Task: estimate the DFT-HSE06 result for RbAlS2 (Immm).
Answer: lowest photon energy hν with α ≥ 10 μm⁻¹ 5.516 eV, reflectance at 589 nm 9.398 %, index of refraction n for 589 nm light 1.884, extinction coefficient at 589 nm 0.000, index of refraction n for 193 nm light 2.753 and extinction coefficient at 193 nm 0.643

Task: estimate the DFT-HSE06 result for CdBe7S5Se3 (P3m1).
Answer: lowest photon energy hν with α ≥ 10 μm⁻¹ 5.202 eV, reflectance at 589 nm 16.34 %, index of refraction n for 589 nm light 2.357, extinction coefficient at 589 nm 0.000, index of refraction n for 193 nm light 3.589 and extinction coefficient at 193 nm 0.719

Task: estimate the DFT-HSE06 result for Y2Ga4ScAlN8 (Amm2) (-3% [001] uniaxial strain).
Answer: lowest photon energy hν with α ≥ 10 μm⁻¹ 4.232 eV, reflectance at 589 nm 16.77 %, index of refraction n for 589 nm light 2.387, extinction coefficient at 589 nm 0.000, index of refraction n for 193 nm light 2.781 and extinction coefficient at 193 nm 1.560

Task: estimate the DFT-HSE06 result for orthorhombic GeS (Pnma) (+1.8% shear strain between [010] and [001]).
Answer: lowest photon energy hν with α ≥ 10 μm⁻¹ 2.570 eV, reflectance at 589 nm 32.84 %, index of refraction n for 589 nm light 3.684, index of refraction n for 193 nm light 2.108 and extinction coefficient at 193 nm 2.749
Experiment gives unstrained GeS (Pnma) a refractive index of 3.267 (at 589 nm).

Q: What does DFT-HSE06 give for SrCuSF (P4/nmm) (-3.6% strain along [001], no Poisson relaxation)?
A: The lowest photon energy hν with α ≥ 10 μm⁻¹ is 3.846 eV, the reflectance at 589 nm is 14.43 %, the index of refraction n for 589 nm light is 2.225, the extinction coefficient at 589 nm is 0.000, the index of refraction n for 193 nm light is 2.300 and the extinction coefficient at 193 nm is 1.139.

Task: estimate the DFT-PBEsol result for Hg2Ge2SeO (P21/m).
Answer: lowest photon energy hν with α ≥ 10 μm⁻¹ 0.936 eV, reflectance at 589 nm 56.14 %, index of refraction n for 589 nm light 3.494, extinction coefficient at 589 nm 3.416, index of refraction n for 193 nm light 1.216 and extinction coefficient at 193 nm 1.659

Task: estimate the DFT-HSE06 result for Sc2VAsO8 (Amm2).
Answer: lowest photon energy hν with α ≥ 10 μm⁻¹ 5.488 eV, reflectance at 589 nm 9.566 %, index of refraction n for 589 nm light 1.896, extinction coefficient at 589 nm 0.000, index of refraction n for 193 nm light 1.992 and extinction coefficient at 193 nm 0.747

Task: estimate the DFT (LDA) result for Kr (Fm-3m).
Answer: lowest photon energy hν with α ≥ 10 μm⁻¹ 7.591 eV, reflectance at 589 nm 5.258 %, index of refraction n for 589 nm light 1.595, extinction coefficient at 589 nm 0.000, index of refraction n for 193 nm light 1.810 and extinction coefficient at 193 nm 0.000
As measured, Kr (solid, Fm-3m) has a refractive index of 1.346 (at 546.1 nm, solid at the triple point).

Q: What does AK13 give for Pb2Zn2SeTe3 (P-4m2)?
A: The lowest photon energy hν with α ≥ 10 μm⁻¹ is 2.373 eV, the reflectance at 589 nm is 28.64 %, the index of refraction n for 589 nm light is 3.246, the extinction coefficient at 589 nm is 0.407, the index of refraction n for 193 nm light is 1.316 and the extinction coefficient at 193 nm is 1.576.

Q: What does TASK give for Sr4Zr3O10 (I4/mmm)?
A: The lowest photon energy hν with α ≥ 10 μm⁻¹ is 5.486 eV, the reflectance at 589 nm is 9.622 %, the index of refraction n for 589 nm light is 1.899, the extinction coefficient at 589 nm is 0.000, the index of refraction n for 193 nm light is 2.508 and the extinction coefficient at 193 nm is 0.420.

Task: estimate the DFT-HSE06 result for NaGaTe2 (P-4m2) (+1% biaxial strain in (001), no Poisson relaxation).
Answer: lowest photon energy hν with α ≥ 10 μm⁻¹ 2.974 eV, reflectance at 589 nm 20.49 %, index of refraction n for 589 nm light 2.636, extinction coefficient at 589 nm 0.201, index of refraction n for 193 nm light 2.097 and extinction coefficient at 193 nm 1.885

Task: estimate the DFT-PBEsol result for 4H-ZnS (P63mc).
Answer: lowest photon energy hν with α ≥ 10 μm⁻¹ 3.632 eV, reflectance at 589 nm 22.33 %, index of refraction n for 589 nm light 2.792, extinction coefficient at 589 nm 0.013, index of refraction n for 193 nm light 2.316 and extinction coefficient at 193 nm 2.182
As measured, ZnS (phase not stated) has a refractive index of 2.35 (at 589 nm, 293 K).

Task: estimate the DFT-PBEsol result for Rb2KNb3O9 (P3m1) (at 12 GPa).
Answer: lowest photon energy hν with α ≥ 10 μm⁻¹ 2.743 eV, reflectance at 589 nm 22.43 %, index of refraction n for 589 nm light 2.800, extinction coefficient at 589 nm 0.002, index of refraction n for 193 nm light 1.198 and extinction coefficient at 193 nm 0.269

Q: What does r2SCAN+D3(BJ) give for Mg3Al2P4 (C2/c) (at 6 GPa)?
A: The lowest photon energy hν with α ≥ 10 μm⁻¹ is 3.093 eV, the reflectance at 589 nm is 28.84 %, the index of refraction n for 589 nm light is 3.320, the extinction coefficient at 589 nm is 0.006, the index of refraction n for 193 nm light is 1.784 and the extinction coefficient at 193 nm is 2.943.

Task: estimate the MS2 result for BaBiSe2F (P4/nmm).
Answer: lowest photon energy hν with α ≥ 10 μm⁻¹ 0.978 eV, reflectance at 589 nm 53.27 %, index of refraction n for 589 nm light 2.683, extinction coefficient at 589 nm 3.066, index of refraction n for 193 nm light 1.601 and extinction coefficient at 193 nm 1.167

Task: estimate the r2SCAN+D3(BJ) result for SbNO2F6 (Cmmm) (at 4 GPa).
Answer: lowest photon energy hν with α ≥ 10 μm⁻¹ 4.967 eV, reflectance at 589 nm 5.563 %, index of refraction n for 589 nm light 1.617, extinction coefficient at 589 nm 0.000, index of refraction n for 193 nm light 1.760 and extinction coefficient at 193 nm 0.144